Computed values

gaseous WF2Cl2, name: dichlorodifluorotungsten
functional: ωB97M-V//ωB97X-D3(BJ)
tungsten 5d content of the orbital vacated by vertical electron removal: 66 %
chlorine 3p content of the orbital vacated by vertical electron removal: 18 %
fluorine 2p content of the orbital vacated by vertical electron removal: 12 %
proportion of the orbital losing an electron on vertical ionization that is not described by the free atoms' occupied shells: 4 %
RMS radius of the vertically ionized orbital: 1.5 Å

gaseous WCl, name: tungsten monochloride
functional: ωB97M-V//ωB97X-D3(BJ)
tungsten 5d content of the orbital vacated by vertical electron removal: 79 %
chlorine 3p content of the orbital vacated by vertical electron removal: 17 %
proportion of the orbital losing an electron on vertical ionization that is not described by the free atoms' occupied shells: 4 %
RMS radius of the vertically ionized orbital: 1.5 Å

gaseous WCpH2, name: (cyclopentadienyl)dihydridotungsten
functional: ωB97M-V//ωB97X-D3(BJ)
remark: a ground state's spin is unsure
tungsten 5d content of the orbital vacated by vertical electron removal: 81 %
carbon 2p content of the orbital vacated by vertical electron removal: 7 %
hydrogen 1s content of the orbital vacated by vertical electron removal: 7 %
RMS radius of the vertically ionized orbital: 1.5 Å

gaseous WCl5(NHMe2), name: pentachloro(dimethylamine)tungsten
functional: ωB97M-V//ωB97X-D3(BJ)
tungsten 5d content of the orbital vacated by vertical electron removal: 64 %
chlorine 3p content of the orbital vacated by vertical electron removal: 33 %
RMS radius of the vertically ionized orbital: 1.7 Å